Relaxed structures from a DFT study of N on O's site near the interface of amorphous HfO2 on amorphous InGaZn4O7

They can include metastable forms and reference structures, such as a clean host or a free molecule. Learned potentials proposed many of the starting structures, and made any amorphous part.

A periodic cell (Ga22Hf80In22NO313Zn88, charge +4, net moment 1 μB), relaxed in HSE06:
526
Lattice="11 11 0 -11 11 0 0 0 26.5684" pbc="T T T"
O 4.337 8.621 0.05
O 3.153 17.462 0.378
O 3.051 6.383 0.505
O 0.085 17.998 0.506
O 0.095 7.048 0.577
O -4.436 8.819 0.875
O 6.75 8.917 0.913
O -1.311 9.425 0.949
In 1.493 13.497 0.882
In 1.631 2.551 0.984
O -1.175 20.357 0.977
Zn 0.071 10.797 1.103
Zn -3.575 18.098 1.117
Zn -3.592 7.06 1.195
O -9.03 9.982 1.218
O 1.844 9.959 1.239
Zn 0.083 21.855 1.165
Zn -8.083 8.276 1.306
Zn 2.807 8.303 1.317
O -4.78 16.571 1.307
O 1.308 4.508 1.392
O -4.755 5.534 1.437
Zn 6.044 12.67 1.373
Zn -5.028 12.762 1.428
O 1.464 15.485 1.465
In -3.108 10.37 1.595
In 8.027 10.372 1.628
O -5.712 10.903 1.605
O 5.111 10.924 1.566
Zn 4.436 6.007 1.926
Zn 4.448 16.967 1.904
O -0.13 12.578 2.04
O -0.053 1.589 2.102
Zn -0.764 7.824 2.222
Zn -7.573 11.047 2.201
Zn 3.268 10.993 2.161
Zn -0.763 18.73 2.171
O -3.178 12.327 2.311
O 7.92 12.28 2.401
O 5.4 14.138 2.405
Zn 5.502 9.097 2.517
O 2.62 12.81 2.481
O -5.636 14.237 2.492
O -8.291 12.806 2.57
Zn -4.072 4.247 2.746
O -6.86 7.766 2.74
Zn -5.49 9.068 2.654
O -2.116 15.054 2.685
Zn -4.097 15.343 2.698
Ga -1.651 2.298 2.845
O -2.088 4.043 2.764
O -2.515 7.216 2.826
O 4.144 7.792 2.792
Ga -1.718 13.291 2.797
O -2.521 18.174 2.79
Zn 1.486 5.161 3.173
Zn 1.503 16.133 3.249
O 3.479 5.405 3.575
O -3.934 9.849 3.585
O 7.028 9.848 3.579
O 3.509 16.368 3.556
O 0.141 17.47 3.644
O 0.134 6.467 3.672
In 3.793 14.155 3.669
Zn 1.029 1.823 3.815
Zn 0.991 12.83 3.753
In -7.206 14.232 3.777
O -0.696 9.132 3.944
O -0.726 20.143 3.94
O -6.966 10.466 4.018
O 3.96 10.556 4.019
In -1.961 16.634 4.141
In -1.958 5.648 4.16
O 1.756 3.542 4.408
Zn -5.176 11.206 4.379
Zn 5.782 11.176 4.37
O 1.774 14.505 4.421
Zn -2.709 8.646 4.5
Zn 8.246 8.629 4.454
O -1.028 12.834 4.521
O -0.978 1.83 4.578
O -3.918 4.826 4.629
Ga 3.618 7.033 4.57
O 2.195 8.329 4.595
O -3.921 15.835 4.611
Ga 3.577 17.959 4.616
O 2.191 19.312 4.559
Ga 0.422 7.9 4.806
Zn -0.818 10.898 4.765
Zn 10.15 10.895 4.775
Ga 0.404 18.919 4.781
O -5.938 13.046 5.017
O 5.054 13.064 4.998
O -9.68 11.253 5.126
O 1.281 11.276 5.113
Ga -8.239 9.969 5.191
Ga 2.74 10 5.203
Zn -4.581 14.323 5.535
O -5.919 7.395 5.572
O 5.075 7.388 5.629
Zn 6.4 14.326 5.552
O -2.714 7.13 5.699
O -2.709 18.13 5.67
Zn 1.067 4.66 5.914
O -0.933 4.92 5.883
Zn 1.077 15.639 5.913
O -0.928 15.918 5.852
Zn -4.487 6.123 6.057
O -2.093 10.342 6.114
O 8.892 10.352 6.136
Zn -1.406 14.021 6.123
Zn -4.488 17.117 6.069
Zn -1.402 3.026 6.153
O 2.436 17.059 6.2
O 2.404 6.063 6.256
O -4.97 10.826 6.36
O 6.016 10.834 6.366
O 0.095 7.88 6.601
O 0.103 18.882 6.585
Ga 1.201 1.3 6.685
Zn -5.613 8.944 6.707
Zn 5.37 8.958 6.734
Ga 1.202 12.316 6.67
Zn 4.685 12.293 6.744
O -3.203 13.375 6.739
Zn -6.305 12.285 6.763
O 7.792 13.382 6.762
O 0.515 2.963 6.94
O -7.69 9.427 6.894
O 3.306 9.461 6.906
Ga -3.291 11.464 6.938
O 0.496 13.969 6.925
O -5.636 15.486 6.885
O 5.386 15.515 6.902
Ga 7.69 11.469 6.957
In -1.536 17.527 7.326
In -1.52 6.517 7.35
Zn -0.783 9.523 7.393
O -8.12 12.065 7.399
O 2.874 12.09 7.398
Zn -0.798 20.525 7.385
Zn 3.705 5.265 7.494
Zn 3.714 16.258 7.489
Zn 1.999 18.642 7.55
Zn 1.998 7.629 7.568
O 0.093 0.279 7.736
O 0.098 11.282 7.715
O -3.323 5.461 8.017
O -3.367 16.494 7.988
O -4.642 8.295 8.31
O 6.337 8.318 8.348
In -4.433 14.649 8.446
In 6.593 14.634 8.445
Ga -8.32 10.418 8.477
Ga 2.671 10.433 8.486
O -5.757 13.002 8.503
O 5.249 13.005 8.49
Zn 0.665 3.859 8.744
O -3.299 11.225 8.745
Zn 0.646 14.862 8.732
O -0.314 16.549 8.728
O -0.303 5.537 8.767
O -1.599 8.352 8.764
O 1.448 9.076 8.843
O 7.696 11.232 8.768
O 3.479 17.869 8.827
O -1.616 19.361 8.761
O 1.447 20.073 8.839
O 2.633 4.122 8.899
O 3.487 6.872 8.861
O 2.618 15.127 8.876
Zn -7.671 13.326 9.221
Zn 3.332 13.332 9.197
Zn -6.346 8.32 9.393
Zn 4.625 8.342 9.448
Ga 0.264 0.888 9.477
Ga 0.246 11.898 9.455
In -4.226 6.426 9.594
O -6.781 10.214 9.576
O 4.195 10.237 9.613
Zn -5.231 11.495 9.58
Zn 5.745 11.518 9.617
In -4.27 17.447 9.592
In -3.283 9.317 9.788
In 7.689 9.323 9.811
O -8.928 11.739 9.829
O 2.051 11.761 9.825
O -0.313 13.57 9.813
O -0.246 2.566 9.872
O -5.651 15.885 10.035
O 5.359 15.891 10.024
In -0.064 8.917 10.313
In -0.09 19.918 10.287
O -0.883 10.853 10.396
O 10.141 10.858 10.445
Zn -2.751 12.338 10.443
O -3.65 14.1 10.408
O 7.366 14.104 10.425
In 3.312 16.488 10.431
In 3.297 5.485 10.453
Ga -0.719 5.889 10.493
Zn 8.249 12.333 10.458
Ga -0.743 16.902 10.451
O -4.916 7.971 10.802
O 6.052 7.976 10.843
O -2.567 6.103 10.905
O -2.59 17.11 10.866
O 4.062 13.099 11.043
O 0.512 7.104 11.105
O -4.095 10.963 11.089
O 6.901 10.969 11.11
O -6.953 13.079 11.069
O 0.49 18.112 11.077
Zn -5.444 14.327 11.368
Zn 5.566 14.349 11.368
O -2.078 8.856 11.49
In -7.621 10.971 11.509
In 3.323 10.989 11.541
O -2.084 19.86 11.505
Zn -2.599 15.257 11.628
Zn -2.582 4.255 11.655
O -0.607 15.548 11.708
Zn -0.234 2.592 11.826
O -0.584 4.527 11.758
Zn -0.264 13.623 11.77
O -9.357 9.784 11.908
O 1.595 9.8 11.936
O 2.276 4.568 12.073
O 3.698 6.89 12.084
O 2.269 15.638 12.05
O 3.721 17.896 12.054
Zn 2.06 18.919 12.116
Zn 2.046 7.951 12.191
Zn -1.612 10.613 12.237
Zn 9.362 10.596 12.286
O -1.941 12.599 12.31
O 9.07 12.591 12.318
Zn 2.717 13.709 12.361
Ga -5.82 7.956 12.468
Ga 5.153 7.957 12.536
Zn -8.267 13.638 12.457
Zn -2.723 18.361 12.528
Zn -2.72 7.39 12.55
O -6.289 9.715 12.551
O 4.706 9.74 12.587
Zn -4.666 10.794 12.94
O 1.018 12.822 12.941
Zn 6.359 10.798 12.966
O 0.979 1.738 13.104
Zn 0.556 5.465 13.083
Zn 0.503 16.511 13.059
O -5.887 15.004 13.166
O 5.128 15.047 13.157
O -4.511 7.083 13.435
O 6.514 7.071 13.429
Zn -9.956 10.748 13.549
O -7.257 11.912 13.471
O 3.71 11.948 13.464
O -2.84 4.127 13.585
Zn 3.469 5.128 13.572
O -2.869 15.101 13.552
Zn 3.452 16.155 13.597
Zn 1.02 10.86 13.674
O 1.365 7.137 13.808
O -4.486 12.617 13.792
O 6.517 12.648 13.779
O -1.456 17.645 13.848
O 1.368 18.212 13.77
O -1.484 6.705 13.906
O -0.831 9.99 13.885
Ga -2.76 13.273 13.88
Ga 8.244 13.288 13.865
O -0.802 21.001 13.947
Zn -4.537 5.127 13.974
Zn -4.566 16.103 13.978
O -3.874 9.631 14.314
O 7.189 9.66 14.336
O 2.91 3.161 14.424
Zn -0.267 8.153 14.354
O 2.926 14.246 14.359
Zn -0.323 19.116 14.374
Zn 4.048 10.284 14.609
Hf 4.776 13.286 14.643
O -0.089 15.265 14.591
O -0.09 4.297 14.668
Zn -6.992 10.318 14.675
Hf -6.204 13.262 14.688
O -6.566 8.339 14.812
O 4.494 8.268 14.783
O 2.149 9.735 14.896
Hf 1.106 13.689 14.928
Hf 1.043 2.694 15.019
O -8.956 9.952 15.036
O -1.731 12.537 15.213
O 9.299 12.58 15.194
Hf -1.753 5.311 15.349
Hf -1.773 16.209 15.284
O 3.163 5.811 15.364
Hf 2.558 7.746 15.449
Hf -2.29 10.391 15.372
O 3.061 16.843 15.422
Hf 2.526 18.789 15.422
Hf -4.539 7.92 15.532
Hf 6.509 7.897 15.517
Hf 8.765 10.329 15.472
O -3.773 5.961 15.609
O 0.947 11.872 15.595
O -3.754 16.922 15.577
O 4.761 11.764 16.012
O -5.86 14.81 16.022
O 5.059 14.841 16.01
O -6.285 11.754 16.088
O -2.527 19.365 16.146
O -2.841 3.84 16.25
O 0.611 7.984 16.203
O -2.595 8.407 16.152
O -2.868 14.739 16.234
O 0.589 18.951 16.174
O 0.772 1.223 16.314
O -3.537 11.51 16.549
O -0.795 10.031 16.618
O 7.582 11.495 16.642
O 1.822 3.473 16.727
O 1.79 14.317 16.746
O -0.777 21.015 16.819
Hf 1.275 10.29 16.85
Hf 3.426 4.669 17.011
O -5.641 6.621 17.041
O 5.457 6.669 17.03
O 5.872 9.185 17.004
Hf -9.73 10.285 17.033
O -5.155 9.138 17.082
Hf 3.319 15.664 17.066
O -1.332 16.983 17.055
O -1.243 6.085 17.159
O -8.11 8.806 17.198
O 2.88 8.818 17.212
Hf 8.757 13.157 17.206
Hf -4.467 4.784 17.347
Hf -2.345 13.077 17.311
Hf -4.352 15.836 17.378
Hf -0.984 8.115 17.47
Hf -0.897 18.944 17.538
Hf 5.813 11.137 17.631
Hf -5.183 11.099 17.681
O -0.752 3.554 18.059
O 1.96 11.691 18.062
O -0.8 14.482 18.105
O 2.966 6.274 18.193
Hf -6.561 7.97 18.211
Hf 4.498 8.026 18.172
Hf 0.967 2.262 18.291
O -0.856 12.021 18.299
O 7.216 13.899 18.3
O 2.92 17.271 18.299
O -9.037 11.531 18.448
Hf 0.893 13.28 18.449
O 4.812 15.308 18.447
O -6.06 15.417 18.424
O -0.957 1.113 18.453
O -3.654 14.08 18.485
O 0.253 9.453 18.668
O 0.51 20.148 18.689
O -3.383 5.861 18.789
O 4.703 9.964 18.947
O -3.306 16.958 18.871
O 2.39 3.77 19.007
O -2.312 8.707 18.988
O -6.346 9.935 19.044
O -3.451 11.474 18.992
O -2.231 19.734 19.006
Hf -1.49 5.147 19.136
O 7.361 11.356 19.118
O 2.253 14.829 19.089
O 0.08 17.552 19.08
O -5.878 12.538 19.185
O 5.032 12.571 19.19
Hf -1.456 16.076 19.194
O 0.298 6.917 19.355
Hf -1.648 10.646 19.601
Hf 9.197 10.693 19.596
Hf 1.905 5.69 19.875
O -5.489 7.45 19.939
O 5.624 7.521 19.852
Hf -6.733 14.315 19.933
Hf 4.054 14.253 19.985
Hf 1.737 16.742 19.95
Hf -3.41 7.654 20.335
Hf 7.666 7.664 20.31
Hf 1.049 8.765 20.345
Hf 7.111 13.092 20.256
O -2.398 3.666 20.391
Hf -3.753 13.096 20.44
O 0.719 2.167 20.457
O 2.789 7.562 20.547
Hf 4.34 11.053 20.538
O 0.71 12.906 20.467
Hf 1.19 20.184 20.511
O -0.023 4.711 20.641
O 2.401 10.285 20.646
Hf -6.571 11.106 20.607
O 2.647 18.664 20.625
O -2.333 14.731 20.657
O -0.032 15.577 20.726
O -2 6.418 20.927
O -1.975 12.19 20.904
O -0.238 21.588 20.929
O 3.382 4.833 21.019
O -5.086 14.593 21.046
O 5.832 14.644 20.957
O -1.839 17.573 20.958
O -0.152 10.313 21.089
O -8.524 10.518 21.144
O 8.832 12.242 21.059
O 3.332 15.876 21.111
O 3.294 12.701 21.207
O -7.475 12.869 21.253
Hf -0.917 2.819 21.441
O -2.735 9.486 21.375
O 8.249 9.658 21.398
O -4.773 11.516 21.421
O 6.07 11.705 21.481
Hf -0.803 13.717 21.539
Hf 4.663 7.517 21.674
Hf -6.498 7.596 21.744
O -6.204 9.551 21.9
O 4.753 9.569 21.876
Hf 1.597 11.673 21.901
Hf -9.257 12.236 21.926
O 0.01 8.008 22.091
O -4.376 7.78 22.242
O 6.691 7.903 22.225
O 1.241 17.019 22.203
Hf -0.574 5.933 22.275
O 1.496 5.957 22.277
O 0.302 19.718 22.324
Hf -0.926 16.686 22.499
O 5.074 5.752 22.609
Hf -4.348 9.994 22.71
Hf 6.518 10.191 22.765
Hf 9.686 10.309 22.754
O -3.532 13.452 22.759
Hf 6.141 15.301 22.803
O -0.122 1.335 22.922
Hf -1.074 9.931 22.939
O 1.458 14.201 22.909
Hf -4.475 15.218 22.948
Hf 3.147 4.681 22.998
O -0.194 12.094 22.961
Hf 2.77 15.608 23.001
O 1.873 3.084 23.052
O -0.908 4.075 23.062
O 1.56 9.773 23.144
O 4.707 17.018 23.052
O 7.179 13.76 23.227
O -2.964 16.68 23.223
O -0.951 14.853 23.252
O -3.263 5.458 23.394
O 3.597 7.737 23.417
Hf 1.581 7.735 23.492
O -7.69 8.095 23.471
O 4.383 14.449 23.523
Hf 1.388 18.586 23.503
O -2.725 10.912 23.599
O 8.113 11.194 23.608
O -6.299 14.472 23.673
O -2.077 8.292 23.873
O 2.296 12.014 23.884
O -2.029 19.581 23.879
O -8.677 11.649 23.979
Hf -3.674 18.32 24.238
Hf -3.716 7.163 24.297
O -5.305 11.475 24.267
O 5.637 11.55 24.305
O -0.272 17.619 24.303
O 0.003 6.649 24.48
O -4.971 8.8 24.533
O 6.119 8.974 24.533
Hf 0.482 13.35 24.543
Hf 0.742 2.306 24.643
O 2.406 16.889 24.618
O 2.595 5.728 24.667
Hf -3.341 12.549 24.659
Zn -1.762 4.334 24.809
O -0.25 9.772 24.869
Hf 7.411 12.712 24.932
Hf -6.818 12.939 24.902
Hf 4.015 12.899 24.85
O 10.313 10.434 24.965
O -3.651 14.755 24.959
Hf -6.894 7.071 25.119
O -1.501 13.022 25.149
Zn -1.785 15.056 25.142
O 5.784 6.229 25.199
Hf 1.839 10.396 25.176
O 1.143 19.675 25.199
O -1.327 1.543 25.282
O -5.201 6.114 25.405
Hf 4.027 7.168 25.358
O 2.003 8.333 25.384
O 0.115 3.995 25.567
O 2.457 14.005 25.642
Hf -0.939 19.257 25.65
O 2.548 2.917 25.659
Hf -0.981 8.097 25.725
Hf -8.764 10.366 25.654
O 0.057 15.064 25.746
O -3.099 3.523 25.798
N 9.725 11.319 25.808
O 3.636 11.116 25.86
O -2.631 6.997 26.03
O 5.513 13.573 26.04
O -2.578 18.117 25.963
O -7.164 8.871 26.082
Hf -5.408 10.174 26.073
Hf 5.504 10.193 26.124
O -7.118 11.363 26.15
O 0.81 11.928 26.108
Hf 1.208 5.626 26.27
O -3.695 11.282 26.308
O -9.929 11.939 26.271
O -5.55 13.596 26.256
Zn -4.919 15.487 26.253
Zn 6.294 15.42 26.393
Hf 1.237 16.569 26.398
O 7.138 11.413 26.515
